Calculated properties

In experiments on bulk Au2Al (phase not stated), the band gap is 0 eV (metallic, no gap). With hybrid DFT (HSE06), we obtain for Au2Al (001) (space group #62) (13.3 Å thin film) a calculated VBM–CBM gap of 0.00 eV.

Calculations on InSbTe2 (10-10) (space group #166) (6.4 Å thin film) with hybrid DFT (HSE06) yield a calculated VBM–CBM gap of 0.39 eV.

Calculations on Ta2Mo3CrN6 (space group C2/m) with PBEsol+DMFT yield a calculated VBM–CBM gap of 0.00 eV.

Calculations on ordered Cd0.5Hg0.5Ge0.5Si0.5P2 (space group #82) with BEEF-vdW yield a calculated VBM–CBM gap of 0.78 eV.

Calculations on Sn2GeBr6 (space group #162) with evGW0@r²SCAN yield a calculated VBM–CBM gap of 3.24 eV.

With HSE06+D3, we obtain for a 2D slab of InSbSe (space group #6) (4L) a calculated VBM–CBM gap of 0.62 eV.

With DFT (r2SCAN), we obtain for CuNi5Ag6Al4 (space group #42) a calculated VBM–CBM gap of 0.00 eV.

With hybrid DFT (HSE06), we obtain for Ge6SiC (11-20) (space group #160) (9.5 Å thin film) a calculated VBM–CBM gap of 0.31 eV.